Simulation summary

We ran DD-PBE0 on HSE06 geometries on the Sb_N defect in wurtzite aluminum nitride (charge +3, spin 3/2, about C3v symmetry) (remark: the ground state is unsure) and found that its net spin magnetization summed over all Al sites is 0.49 electrons, its net spin magnetization summed over all N sites is 1.19 electrons and its net spin magnetization summed over all Sb sites is 1.32 electrons.